DFT results

Calculations on Al₂ZnPtBa (space group I4mm) with GGA-PBEsol yield a bulk modulus of 67 GPa.
With GGA-PBEsol, we obtain for Pt₂LaCaAs₂ (space group P3̄m1) a bulk modulus of 95 GPa.
Calculations on BeO₂ (space group Pa3̄) with HSE yield a bulk modulus of 221 GPa.
Calculations on ordered Si₀.₇₅Ge₀.₂₅SSe (space group P1) with PET-OMat-S (machine-learned potential) yield a bulk modulus of 20 GPa.
Calculations on Zr2MgAl (space group Cmmm) with GGA-PBEsol yield a bulk modulus of 90 GPa.
With GGA-PBEsol, we obtain for NaKCsAs (space group P3̄m1) a bulk modulus of 13 GPa.
With PET-MAD-S 1.6 (machine-learned potential), we obtain for ordered CsLiCdSe₁.₅S₀.₅ (space group C2) a bulk modulus of 24 GPa.
Calculations on TaSe2H (space group R3m) with rev-vdW-DF2 yield a bulk modulus of 51 GPa.
Calculations on Sc6Sn2O (space group Fm-3m) with SevenNet-0 (machine-learned potential) yield a bulk modulus of 79 GPa.
With GGA-PBEsol, we obtain for CuCoTa₁₀ (space group C2/m) a bulk modulus of 209 GPa.
With LDA, we obtain for Bi₂BaTe₄ (space group R3̄m) a bulk modulus of 42 GPa.
With GGA-PBEsol, we obtain for BaLi₄Sb₂ (space group R3̄m) a bulk modulus of 31 GPa.
Calculations on Cd₃SbCl₃ (space group Pm) with MACE-MPA-0 (machine-learned potential) yield a bulk modulus of 15 GPa.
Calculations on SrCl₄ (space group P1̄) with GGA-PBEsol yield a bulk modulus of 9 GPa.
With PET-OMat-S (machine-learned potential), we obtain for In₄CuNi (space group P4/mmm) a bulk modulus of 61 GPa.
With GGA-PBEsol, we obtain for GaBP2 (space group Cm) a bulk modulus of 115 GPa.
With HISS+SOC, we obtain for ZrSrP₂O₈ (space group P3̄) a bulk modulus of 76 GPa.
Calculations on CdCsP (space group P6̄m2) with PET-OMat-S (machine-learned potential) yield a bulk modulus of 25 GPa.
Calculations on ordered Sr₀.₅Ca₀.₅N₆ (space group F222) with GGA-PBEsol yield a bulk modulus of 45 GPa.
Calculations on ZnAgRbSe₂ (space group Cmme) with HISS yield a bulk modulus of 19 GPa.
With GGA-PBEsol, we obtain for ordered Mg₀.₅Hg₀.₅S₀.₂₅Se₀.₇₅ (space group P3m1) a bulk modulus of 51 GPa.
Calculations on AuTi₂C (space group R3̄m) with GGA-PBEsol yield a bulk modulus of 176 GPa.
With GGA-PBEsol, we obtain for RhNaK₂H₆ (space group P3̄m1) a bulk modulus of 14 GPa.
Calculations on TaWSi₂C₄ (space group P3m1) with GGA-PBEsol yield a bulk modulus of 229 GPa.
With HSE06+D3(BJ), we obtain for NbWS₃Te (space group P3m1) a bulk modulus of 70 GPa.
With r²SCAN, we obtain for AlLa₂Mg (space group Fm3̄m) a bulk modulus of 42 GPa.
Calculations on ordered Al₀.₅Ga₀.₅N (space group Pmn2₁) with GGA-PBEsol yield a bulk modulus of 196 GPa.
With GGA-PBEsol, we obtain for BaHfN2 (space group I-42d) a bulk modulus of 90 GPa.
Calculations on Cu₂CaSiS₄ (space group I4̄2m) with SevenNet-0 (machine-learned potential) yield a bulk modulus of 60 GPa.
With MACE-MPA-0+D3(BJ) (machine-learned potential), we obtain for ordered AsSeI₀.₇₅Br₀.₂₅ (space group Cm) a bulk modulus of 25 GPa.
Calculations on ordered Cs₀.₅K₀.₅NaSe (space group P4mm) with PET-OMAD-S+D3(BJ) (machine-learned potential) yield a bulk modulus of 24 GPa.
With GGA-PBEsol, we obtain for Al₃AsSb₂ (space group P3m1) a bulk modulus of 58 GPa.